Simulation summary

compound & symmetry & case & theory & remark & CBM depth below vacuum [eV] & expt. \\
\hline
trigonal Cu$_{2}$InAlO$_{4}$ & P$\bar{3}$m1 & (10$\bar{1}$0) slab, 5.3 Å thick film & r²SCAN+D3(BJ)-ATM & - & 4.07 & - \\
trigonal Al$_{2}$AsP & P3m1 & (11$\bar{2}$0) slab, 5.9 Å thick film & LAK & - & 4.32 & - \\
TiO$_{2}$ & - & film, in (101) orientation,, roughly 10 Å in thickness, outermost O sites occupied by Se & LAK & - & 5.47 & - \\
In2GaN3 & Cmc21 & (100) surface, 5.2 Å film & HSE06@PBE & - & 4.64 & - \\
tetragonal In$_{5}$As$_{2}$Sb$_{3}$ & I$\bar{4}$m2 & (100) slab, 4.6 Å thick film & LAK & - & 3.81 & - \\
rhombohedral InGaSe$_{2}$ & R3m & two-dimensional (2D) nanosheet, 2 ML & BLYP+D3(BJ) & doubtful & 4.56 & - \\
rock-salt YN & Fm$\bar{3}$m & (001) slab, 9.7 Å thick film & HSE06@PBE & - & 2.54 & - \\
Sn$_{2}$Ge$_{6}$S$_{3}$Se$_{5}$ & - & two-dimensional (2D) nanosheet & HSE06 & - & 3.51 & - \\
orthorhombic Si$_{3}$C$_{2}$Ge & Imm2 & (100) slab, 9.4 Å thick film & PBE & - & 4.80 & - \\
scheelite-type ZrSiO$_{4}$ & - & (001) slab, 5.3 Å thick film & PBE & - & 3.28 & - \\
trigonal In$_{3}$PAsSb & P3m1 & (11$\bar{2}$0) slab, 6.5 Å thick film & PBEsol & - & 4.58 & - \\
claudetite (As$_{2}$O$_{3}$) & P2$_{1}$/c & two-dimensional (2D) nanosheet, 2 ML & PBE+D3(BJ) & - & 2.10 & - \\
AlInGa₁₀Te₁₀Se₂ & - & sheet & r2SCAN & doubtful & 3.83 & - \\
tetragonal PbSn$_{4}$Te$_{5}$ & I4/mmm & (110) slab, 12.9 Å thick film & PBE & - & 3.58 & - \\
alumotantite (AlTaO$_{4}$) & - & (010) slab, 16.9 Å thick film & PBE & - & 3.71 & - \\
monoclinic BiSbSe$_{2}$Te & P2/m & two-dimensional (2D) nanosheet, 2 ML & PBEsol+D3(BJ) & - & 4.79 & - \\
rhombohedral Cd$_{3}$Zn$_{2}$S$_{3}$Se$_{2}$ & R3m & (11$\bar{2}$0) slab, 6.1 Å thick film & AM05 & - & 3.74 & - \\
monoclinic ZnGeN$_{2}$ & P2$_{1}$/c & (010) slab, 15.9 Å thick film & PBEsol & - & 4.43 & - \\
beta-Si$_{3}$N$_{4}$ & - & (0001) slab, 7.3 Å thick film & HSE06 & - & 3.42 & Si3N4 (amorphous): electron affinity = 2.1 eV \\
orthorhombic InGaAlSb$_{3}$ & Imm2 & (100) slab, 4.4 Å thick film & PBEsol & - & 3.94 & - \\
monoclinic TiGe$_{2}$O$_{6}$ & C2 & (001) slab, 17.6 Å thick film & PBE & - & 4.22 & - \\
monoclinic HgPSe$_{3}$ & C2/c & two-dimensional (2D) nanosheet, 1-layer slab & r²SCAN+D3(BJ) & - & 4.21 & - \\
PdPtTe$_{2}$S$_{2}$ & - & two-dimensional (2D) nanosheet & PBEsol & - & 3.91 & - \\
orthorhombic Ta$_{2}$O$_{5}$ & Cmmm & (110) slab, 7.3 Å thick film & PBE0@PBE & - & 2.91 & Ta2O5 (phase not stated): electron affinity = 3.3 eV \\
monoclinic Li$_{2}$SO$_{4}$ & - & (100) slab, 8.1 Å thick film & LDA & - & 1.49 & - \\
monoclinic In$_{6}$Se$_{5}$S & Cm & two-dimensional (2D) nanosheet, 2 ML & PBE+D3(BJ) & doubtful & 4.67 & - \\
monoclinic CdHgBr$_{4}$ & C2/m & two-dimensional (2D) nanosheet, 1-layer slab & PBEsol+D3 & - & 4.77 & - \\
monoclinic GeSiO$_{4}$ & P2$_{1}$/c & (010) slab, 8.7 Å thick film & PBE+D3 & - & 5.59 & - \\
rhombohedral MgZnO$_{2}$ & R3m & (11$\bar{2}$0) slab, 9.7 Å thick film & PBE & - & 3.58 & - \\
LiZnP & - & film, in (110) orientation,, approximately 8 Å thick & PBEsol+D3(BJ) & - & 2.77 & - \\
GeSb$_{2}$STe$_{3}$ & - & two-dimensional (2D) nanosheet & LDA & doubtful & 4.32 & - \\
chalcopyrite CuInS$_{2}$ & - & (110) slab, 3.9 Å thick film & PBE & - & 3.69 & CuInS2 (chalcopyrite, I-42d): electron affinity = 4.04 eV \\